First-principles data

According to DFT-r2SCAN, an O atom (bonded to 1 In and 3 Zn; 2.58 Å from the defect) at an O vacancy holding one H (charge -1; as H on metal; the missing O was bonded to 1 Ga and 2 Zn; nearest metals Ga at 1.6 Å, Zn at 2.4 Å, Zn at 2.8 Å, Zn at 3.3 Å and Ga at 3.3 Å) in underdense amorphous InGaZnO₄ of density 5.53 g/cm³ (remark: such values missed their lab check; a learned potential made the glass; metals trap two of the electrons, and in HSE06 such forms are almost never as stable as charge +1; the sign means little, as η is near 1) has a ¹⁷O quadrupolar coupling constant C_Q of -3.75 MHz and a quadrupolar asymmetry of 0.97.